First-principles data

At the rev-vdW-DF2 level, splitting of SiI2CH2CHCH2* into CH2CHCH2* + SiI2* on the mixed cobalt/silicon-terminated CoSi(100) surface (remark: not checked against measurements; a pose with a barely broken bond is lower) shows a surface reaction energy ΔE, each adsorbate in its own cell of -0.34 eV.

At the RPBE//r2SCAN+rVV10 level, the reaction Zn(CH3)2(g) → ZnCH3* + CH3* (dissociative adsorption) at the two atoms of one dimer (bare As and bare As) on β phase of the clean GaAs(001)-c(4×4) surface (the block's central dimer, A_cell = 1.28 nm²) (remark: not checked against measurements; other bonds change too) shows an E(product) − E(separated reactants) of -0.09 eV.